DFT results

ωB97M-V/SMD//B3LYP-D4 with no outer waters predicts that aqueous [Co(C10H12N2O8)]⁻ (octahedral, singlet, ligand bound by 2 amine N and 4 carboxyl O; ligand, in any protonation state: ethylenediaminetetraacetate) has a WBI_min(Co–O_carboxyl) of 0.33, a Co–O(ligand carboxyl) Wiberg bond order (max.) of 0.36 and a Wiberg bond index (WBI) for Co–N(amine) of 0.41.